Calculated properties

When Co interstitial migration in hexagonal TiB2 (titanium diboride) in P6/mmm, no. 191 is calculated with PBEsol on r2SCAN geometries (remark: not checked against measurements; may not be converged with the cell's size), the solution energy at the highest saddle point, relative to bulk Co is 7.12 eV.
When Co interstitial migration in tetragonal Ta (tantalum) in P42/mnm, no. 136 is calculated with PBEsol on r2SCAN geometries (remark: not checked against measurements), the solution energy at the highest saddle point, relative to bulk Co is 2.34 eV.
When Pt interstitial migration in tetragonal MoSi2 (molybdenum disilicide) in I4/mmm, no. 139 is calculated with PBEsol on r2SCAN geometries (remark: not checked against measurements; may not be converged with the cell's size), the solution energy at the highest saddle point, relative to bulk Pt is 7.23 eV.
When Li migration by the interstitial mechanism in WSi2 in I4/mmm is calculated with PBEsol on r2SCAN geometries (remark: not checked against measurements; may not be converged with the cell's size), the solution energy at the highest saddle point, relative to bulk Li is 5.78 eV.